Computed values

crystal  space group  system  functional  remark  result
Si(110), with one H on each top Si atom  -  N atom (in F2HN, which has no bond to the surface; bonded to H and 2 F; donating an H bond to F) of reacted NF3 (split into F2HN (with H from the slab, with no bond to the surface) and F (on Si)), coverage 0.80 per nm²  r2SCAN on r2SCAN+rVV10 geometries  other products may be lower; less sure, as electrons probably drifted into a level that the hole pulls down; a charge-transfer final state, so the main line may lie higher  final-state partial charge on N from Bader analysis, including the charge of the core hole -0.01 e; increase in the adsorbate's Bader electron population with the core hole (an overestimate of the charge transfer) 0.49
aminated monoclinic HfO2(001), with 3.8 bridging NH2 and 3.8 bridging OH per nm²  -  surface N atom (bonded to 2 H and Hf, and to Hf of the adsorbate; donating an H bond to O; 0.6 Å above the adsorbate-free surface's top heavy atom) beside reacted Hf(NMe2)4 (turned into C8H25HfN4 (with H from the slab, on N and O)), coverage 0.95 per nm²  r2SCAN on r2SCAN+rVV10 geometries  the surface is metastable, as it has a lower form; other products may be lower  initial-state Bader charge of N (no core hole) -1.45 e; final-state partial charge on N from Bader analysis, including the charge of the core hole -1.32 e
beta-silicon nitride  -  Ir interstitial (Ir(i)), charge +3, atom: N with 3 Si at 1.78 to 1.82 Å and 1 Ir at 2.27 Å, 2.3 Å from the defect  r2SCAN  -  ground-state partial charge on nitrogen from Bader analysis -2.10 e; Δq_Bader(N) relative to the pristine bulk 0.21 e
Si2N2O  Cmc21  sinoite structure, axes c < b < a  r2SCAN  -  QTAIM atomic charge of N surrounded by 3 Si -2.33 e; q_Bader(Si), site coordinated by 1 O + 3 N 3.16 e; QTAIM atomic charge of O surrounded by 2 Si -1.65 e
hydroxylated α-Al2O3(0001), with 15.3 bridging OH per nm²  -  N atom (bonded to C and Ta; accepting an H bond from O) of intact adsorbed Ta(NtBu)(NMe2)3, coverage 0.73 per nm²  r2SCAN on r2SCAN+rVV10 geometries  -  initial-state Bader charge of N (no core hole) -1.29 e; final-state partial charge on N from Bader analysis, including the charge of the core hole -1.15 e; increase in the adsorbate's Bader electron population with the core hole (an overestimate of the charge transfer) 0.12
clean GaN(10-10) slab  -  surface N atom (bonded to 3 Ga, and to O of the adsorbate; 0.1 Å below the adsorbate-free surface's top heavy atom) beside reacted RuO4 (split into O3Ru (on Ga and N) and O (on Ga)), θ = 1.01 nm⁻²  r2SCAN on r2SCAN+rVV10 geometries  other products may be lower; less sure, as electrons probably drifted into a level that the hole pulls down  final-state partial charge on N from Bader analysis, including the charge of the core hole -0.82 e
α-cristobalite SiO2(101) with 4.9 single silanols per nm²  -  N atom (in C6H18N3V; bonded to 2 C and V; one of 3 alike) of the adsorbed product of the step O-H* + V(NMe2)4 → O-V(NMe2)3* + HNMe2, coverage 0.61 per nm²  r2SCAN on r2SCAN+rVV10 geometries  the product may have lower forms  initial-state Bader charge of N (no core hole) -1.22 e; final-state partial charge on N from Bader analysis, including the charge of the core hole -1.17 e; increase in the adsorbate's Bader electron population with the core hole (an overestimate of the charge transfer) 0.13; max–min spread in initial-state N 1s chemical shifts among like atoms 0.06 eV
wurtzite AlN  P63mc  Li on Al's site next to Si on Al's site, charge -1  r2SCAN  -  atoms-in-molecules (AIM) charge of one nitrogen atom 1.1 Å from the defect's center -2.34 e; avg. Bader charge (2 N sites, 2.4 Å from defect center) -2.38 e; atoms-in-molecules (AIM) charge of one nitrogen atom 2.5 Å from the defect's center -2.35 e; atoms-in-molecules (AIM) charge of one nitrogen atom 2.6 Å from the defect's center -2.35 e; avg. Bader charge (2 Al sites, 2.6 Å from defect center) 2.40 e; atoms-in-molecules (AIM) charge of one aluminum atom 2.7 Å from the defect's center 2.40 e
BN (boron nitride)  F-43m, #216  Be–Be complex (Be(B)–Be(B)), charge 0, atom: N with 3 B at 1.52 to 1.54 Å and 1 Be at 1.62 Å, 1.6 Å from the defect  r2SCAN  the ground state's spin is unsure  ground-state partial charge on nitrogen from Bader analysis -2.23 e; Δq_Bader(N) relative to the pristine bulk -0.04 e